Calculated properties

aluminum nitride, B replacing Al, charge +1, spin 1/2, about Cs symmetry, nucleus: Al with 4 N at 1.87 to 1.90 Å, 1.9 Å from the atom with the most spin by HSE06 (remark: the isotropic part lacks core polarization) → ²⁷Al isotropic hyperfine coupling constant -24.8 MHz, ²⁷Al anisotropic hyperfine constant b (A∥ = a + 2b) 1.39 MHz
sapphire (alumina), Ge replacing Al neighboring an Al vacancy, charge 0, spin 1, about C1 symmetry, nucleus: Al with 6 O at 1.84 to 1.99 Å, 1.87 Å from the atom with the most spin, mean of 2 alike by HSE06 (remark: the ground state is unsure; the isotropic part lacks core polarization) → ²⁷Al isotropic hyperfine coupling constant -9.79 MHz, ²⁷Al anisotropic hyperfine constant b (A∥ = a + 2b) 0.65 MHz